Calculated properties

When the V$_{Al}$–O$_{i}$ pair in tetragonal Ru$_2$Al$_3$ (I4/mmm) (Al vacancy at Wyckoff 2a) is calculated with RPBE + defect scattering theory (remark: not checked against measurements; only metastable, as the same atoms are lower as a pair), the residual resistivity in the dilute limit (averaged over directions) is 53.7 μΩ cm per at.%.
When the V$_{W}$–O$_{i}$ pair in hexagonal Al$_5$W (P6$_3$22) is calculated with r2SCAN + defect scattering theory (remark: not checked against measurements; only the initial slope, as a whole at.% may add far less), the residual resistivity in the dilute limit (averaged over directions) is 118 μΩ cm per at.%, the residual resistivity in the dilute limit (along a) is 107 μΩ cm per at.% and the residual resistivity in the dilute limit (along c) is 139 μΩ cm per at.%.
We ran RPBE + defect scattering theory on the V$_{Al}$–O$_{i}$ pair in orthorhombic Al$_6$Re (Cmcm) (vacancy on the 8f Al site, in a hole beside the vacant site) (remark: not checked against measurements; only the initial slope, as a whole at.% may add far less) and found that its residual resistivity in the dilute limit (averaged over directions) is 74.6 μΩ cm per at.%.
We ran PBEsol + defect scattering theory on the V$_{Al}$–O$_{i}$ pair in cubic Zr$_3$Al (Pm$\bar{3}$m) (remark: not checked against measurements) and found that its residual resistivity in the dilute limit is 11.8 μΩ cm per at.%.